First-principles data

crystal	system	method	remark	energy required to detach a single atom from the cluster onto the bare surface as an isolated adatom [eV]
5-atom Bi nucleus on a W(110) substrate	lowest form found, unreacted with the surface	RPBE	the same calculation in r2SCAN+rVV10 missed its lab check; a larger cell may hold a lower, longer shape	0.00
a 3-atom Ta cluster on a free monolayer of MoS2, with one top S in 16 missing	lowest form found, unreacted with the surface	rev-vdW-DF2	the same calculation in r2SCAN+rVV10 missed its lab check; each separated part has a vacancy of its own; rests on an intact structure that is metastable against reacting with the surface; the program warned about an electronic state; the flat form isn't level	-0.17
Pt_3/ZrN(100) (clean surface)	lowest form found, unreacted with the surface	r²SCAN+rVV10	this method missed its lab check; the program warned about an electronic state	0.70
a 3-atom Ru cluster on bare α-MoO3(010)	lowest form found, unreacted with the surface	rev-vdW-DF2	the same calculation in r2SCAN+rVV10 missed its lab check; may include a change of the surface itself; an atom lies within the surface	0.80